Computed values

## low quartz (SiO2), Mg_Si–Li_i pair, charge +1, spin 1, about C2 symmetry, nucleus: Si with 4 O at 1.60 to 1.64 Å, 3.3 Å from the atom with the most spin, mean of 2 alike
r²SCAN on HSE06 geometries results
remark: the ground state is unsure; the isotropic part lacks core polarization
²⁹Si a_iso: 0.81 MHz
anisotropic part b of the silicon-29 hyperfine interaction (where A∥ = a + 2b): -0.25 MHz

## 4H-SiC, C_Si–C_Si pair, 4H polytype, charge +1, spin 1/2, on the quasi-cubic site of Si and the quasi-cubic site of Si, about C1 symmetry, nucleus: Si with 4 C at 1.88 to 1.92 Å, 4.29 Å from the atom with the most spin
HSE06 hybrid DFT results
remark: the isotropic part lacks core polarization
²⁹Si a_iso: -19.2 MHz
anisotropic part b of the silicon-29 hyperfine interaction (where A∥ = a + 2b): -2.74 MHz

## diamond cubic Si, Cl_i, charge 0, spin 1/2, about C2 symmetry, nucleus: Si with 1 Cl at 2.17 Å and 3 Si at 2.31 to 2.37 Å, with the most spin, mean of 2 alike
DD-PBE0 on HSE06 geometries results
remark: the cell is far too small for this state; sensitive to the k-mesh; the isotropic part lacks core polarization
²⁹Si a_iso: -66.7 MHz
anisotropic part b of the silicon-29 hyperfine interaction (where A∥ = a + 2b): -6.18 MHz

## sapphire (Al2O3), Hf_Al–Si_Al pair, charge -1, spin 1/2, about C3 symmetry, nucleus: Si with 3 O at 1.87 Å, part of the defect and with the most spin
DD-PBE0 on HSE06 geometries results
remark: this charge is never the stable one; the isotropic part lacks core polarization
²⁹Si a_iso: -921 MHz
anisotropic part b of the silicon-29 hyperfine interaction (where A∥ = a + 2b): -60.2 MHz

## beta-Si3N4, Al_Si–Mg_Si pair, charge 0, spin 1/2, about C1 symmetry, nucleus: Si with 4 N at 1.72 to 1.74 Å, 1.73 Å from the atom with the most spin, mean of 2 alike
HSE06 hybrid DFT results
remark: the isotropic part lacks core polarization
²⁹Si a_iso: 27.3 MHz
anisotropic part b of the silicon-29 hyperfine interaction (where A∥ = a + 2b): 0.30 MHz

## hafnon (HfSiO4), Al_Si–F_O pair, charge -1, spin 1/2, about Cs symmetry, nucleus: Si with 4 O at 1.60 to 1.63 Å, 3.64 Å from the atom with the most spin, mean of 2 alike
r²SCAN on HSE06 geometries results
remark: this charge is never the stable one; the isotropic part lacks core polarization
²⁹Si a_iso: -1.83 MHz
anisotropic part b of the silicon-29 hyperfine interaction (where A∥ = a + 2b): -1.10 MHz

## ZrSiO4 (I41/amd), N on O's site next to P on Si's site, charge +1, spin 1/2, about Cs symmetry, nucleus: Si with 4 O at 1.62 to 1.63 Å, 3.55 Å from the atom with the most spin, mean of 2 alike
r²SCAN on HSE06 geometries results
remark: the isotropic part lacks core polarization
²⁹Si a_iso: 1.01 MHz
anisotropic part b of the silicon-29 hyperfine interaction (where A∥ = a + 2b): -0.33 MHz

## zinc-blende Si0.5Ge0.5 (#216), Pt_Si, an ordered alloy, charge +1, spin 1/2, about C3v symmetry, nucleus: Si with 4 Ge at 2.40 Å, 7.8 Å from the atom with the most spin, mean of 3 alike
PBEsol on HSE06 geometries results
remark: sensitive to the k-mesh; the isotropic part lacks core polarization
²⁹Si a_iso: -5.69 MHz
anisotropic part b of the silicon-29 hyperfine interaction (where A∥ = a + 2b): -1.71 MHz

## A-La2O3, Si_La–V_O pair, charge 0, spin 1/2, on the O site with 4 La at a mean 2.39 Å, about Cs symmetry, nucleus: Si with 3 O at 1.71 to 1.74 Å, part of the defect, 3.96 Å from the atom with the most spin
HSE06 hybrid DFT results
remark: this charge is never the stable one; the isotropic part lacks core polarization
²⁹Si a_iso: -49.0 MHz
anisotropic part b of the silicon-29 hyperfine interaction (where A∥ = a + 2b): -2.25 MHz

## m-HfO2, Si_Hf–Si_Hf pair, charge +1, spin 1/2, about C1 symmetry, nucleus: Si with 5 O at 1.70 to 1.89 Å, part of the defect, 1.75 Å from the atom with the most spin
r²SCAN on HSE06 geometries results
remark: the isotropic part lacks core polarization
²⁹Si a_iso: 18.8 MHz
anisotropic part b of the silicon-29 hyperfine interaction (where A∥ = a + 2b): -0.59 MHz